DFT-HSE06 predicts that the Al_In-H complex near the amorphous Al2O3/bixbyite In2O3(001) interface (in the bixbyite In2O3 region, d = 3.7 Å from interface 1) (remark: one site in one model; not checked against measurements) has a binding energy (positive if bound) relative to interstitial H 7.3 Å into the bixbyite In2O3 (Fermi level at the VBM of bixbyite In2O3) of 0.14 eV, a binding energy (positive if bound) relative to interstitial H 7.3 Å into the bixbyite In2O3 (Fermi level at mid-gap of bixbyite In2O3) of 0.14 eV and a binding energy (positive if bound) relative to interstitial H 7.3 Å into the bixbyite In2O3 (Fermi level at the CBM of bixbyite In2O3) of 0.14 eV.